Computed values

Compound, Space group, Functional, Calculated E_g (direct) [eV], Calculated electronic band gap E_g with SOC included [eV]
C12H8Br2S, "Pc, No. 7", hybrid DFT (HSE06), 3.10, 3.07